Tl3NdDy2Te6 in C2/m was studied in r²SCAN+rVV10, where its n-type DOS effective mass equals 2.5 m0, its effective conduction band density of states (300 K) equals 1e+20 cm^-3, its splitting between the lowest and second-lowest conduction bands equals 0.07 eV, its effective mass of holes equals 0.22 m0, its valence-band density-of-states effective mass equals 0.22 m0 and its Nv at room temperature equals 2.5e+18 cm^-3.

Within r²SCAN+rVV10, Ag3Co(NH3)2(CN)6 in C2/c is found to have an n-type DOS effective mass of 2.8 m0, an effective conduction band density of states (300 K) of 1.2e+20 cm^-3, a splitting between the lowest and second-lowest conduction bands of 0.09 eV, an effective mass of holes of 4.1 m0, a valence-band density-of-states effective mass of 4.8 m0 and a Nv at room temperature of 2.6e+20 cm^-3.

V2Li6O7 in P-1 was studied in r²SCAN+U, where its n-type DOS effective mass equals 5.9 m0, its effective conduction band density of states (300 K) equals 3.6e+20 cm^-3, its E(next same-spin CB) − E(lowest CB) equals 0.02 eV, its effective mass of holes equals 34 m0, its valence-band density-of-states effective mass equals 25 m0 and its Nv at room temperature equals 3.1e+21 cm^-3.

AlBi3Te6 in Cmc21 was studied in r²SCAN+rVV10, where its n-type DOS effective mass equals 0.71 m0, its effective conduction band density of states (300 K) equals 1.5e+19 cm^-3, its splitting between the lowest and second-lowest conduction bands equals 0.00 eV, its effective mass of holes equals 0.65 m0, its valence-band density-of-states effective mass equals 1.8 m0 and its Nv at room temperature equals 6e+19 cm^-3.

Within r²SCAN+U, BeNiPdO4 in Imma is found to have an n-type DOS effective mass of 1.8 m0, an effective conduction band density of states (300 K) of 5.8e+19 cm^-3, an E(next same-spin CB) − E(lowest CB) of 0.00 eV, an effective mass of holes of 2.2 m0, a valence-band density-of-states effective mass of 4.5 m0 and a Nv at room temperature of 2.4e+20 cm^-3.

Within r²SCAN, PdCuCaF6 in P42nm is found to have an n-type DOS effective mass of 5.3 m0, an effective conduction band density of states (300 K) of 3e+20 cm^-3, an E(next same-spin CB) − E(lowest CB) of 0.52 eV, an effective mass of holes of 5.8 m0, a valence-band density-of-states effective mass of 10 m0 and a Nv at room temperature of 7.9e+20 cm^-3.

MnCuRb2S4 in Fddd was studied in r²SCAN+rVV10, where its n-type DOS effective mass equals 1.3 m0, its effective conduction band density of states (300 K) equals 3.6e+19 cm^-3, its E(next same-spin CB) − E(lowest CB) equals 0.00 eV, its energy separation to the opposite-spin conduction band minimum equals 1.02 eV, its effective mass of holes equals 0.89 m0 and its valence-band density-of-states effective mass equals 2.2 m0.

Within r²SCAN, LiBS3 in Pnma is found to have an n-type DOS effective mass of 2.0 m0, an effective conduction band density of states (300 K) of 7.3e+19 cm^-3, a splitting between the lowest and second-lowest conduction bands of 0.00 eV, an effective mass of holes of 1.7 m0, a valence-band density-of-states effective mass of 2.6 m0 and a Nv at room temperature of 1e+20 cm^-3.

Within r²SCAN+U, hexagonal perovskite Nb6CoBa8O24 is found to have an n-type DOS effective mass of 1.1 m0, an effective conduction band density of states (300 K) of 2.8e+19 cm^-3, an E(next same-spin CB) − E(lowest CB) of 0.27 eV, an energy separation to the opposite-spin conduction band minimum of 0.24 eV, an effective mass of holes of 6.8 m0 and a valence-band density-of-states effective mass of 4.3 m0.

Within r²SCAN, FrSiH3 in Pnma is found to have an n-type DOS effective mass of 0.91 m0, an effective conduction band density of states (300 K) of 2.2e+19 cm^-3, a splitting between the lowest and second-lowest conduction bands of 0.00 eV, an effective mass of holes of 1.1 m0, a valence-band density-of-states effective mass of 1.0 m0 and a Nv at room temperature of 2.6e+19 cm^-3.

AgCu2F8 in I222 was studied in r²SCAN, where its n-type DOS effective mass equals 2.4 m0, its effective conduction band density of states (300 K) equals 9.3e+19 cm^-3, its E(next same-spin CB) − E(lowest CB) equals 1.01 eV, its energy separation to the opposite-spin conduction band minimum equals 0.84 eV, its effective mass of holes equals 12 m0 and its valence-band density-of-states effective mass equals 9.3 m0.

Sc2(SeO3)3·3H2O in R3c was studied in r²SCAN, where its n-type DOS effective mass equals 9.7 m0, its effective conduction band density of states (300 K) equals 7.5e+20 cm^-3, its splitting between the lowest and second-lowest conduction bands equals 0.00 eV, its effective mass of holes equals 13 m0, its valence-band density-of-states effective mass equals 16 m0 and its Nv at room temperature equals 1.5e+21 cm^-3.

Within r²SCAN+rVV10, GaCdCsBr4 in P21/m is found to have an n-type DOS effective mass of 1.9 m0, an effective conduction band density of states (300 K) of 6.5e+19 cm^-3, a splitting between the lowest and second-lowest conduction bands of 0.04 eV, an effective mass of holes of 1.4 m0, a valence-band density-of-states effective mass of 3.1 m0 and a Nv at room temperature of 1.4e+20 cm^-3.

Within r²SCAN+rVV10, IrK3Cl6 in P21/c is found to have an n-type DOS effective mass of 3.4 m0, an effective conduction band density of states (300 K) of 1.5e+20 cm^-3, a splitting between the lowest and second-lowest conduction bands of 0.00 eV, an effective mass of holes of 18 m0, a valence-band density-of-states effective mass of 16 m0 and a Nv at room temperature of 1.6e+21 cm^-3.

AlYbPO in Pmc21 was studied in r²SCAN, where its n-type DOS effective mass equals 0.67 m0, its effective conduction band density of states (300 K) equals 1.4e+19 cm^-3, its splitting between the lowest and second-lowest conduction bands equals 0.18 eV, its effective mass of holes equals 11 m0, its valence-band density-of-states effective mass equals 12 m0 and its Nv at room temperature equals 1e+21 cm^-3.

Within r²SCAN, Sm3FeAlS7 in P63 is found to have an n-type DOS effective mass of 7.0 m0, an effective conduction band density of states (300 K) of 4.6e+20 cm^-3, an E(next same-spin CB) − E(lowest CB) of 0.20 eV, an effective mass of holes of 4.3 m0, a valence-band density-of-states effective mass of 4.5 m0 and a Nv at room temperature of 2.4e+20 cm^-3.